DFT results

| Formula | Case | Method | Remark | Number of mobile holes per impurity atom |
|---|---|---|---|---|
| F-43m BAs with [Ge_As] = 2.3×10²¹ cm⁻³ (6.25% of As sites) | periodic dopants in the neutral charge state, lattice vectors of the r2SCAN-relaxed undoped host, spin-orbit effects omitted | r2SCAN | not checked against measurements | 1 |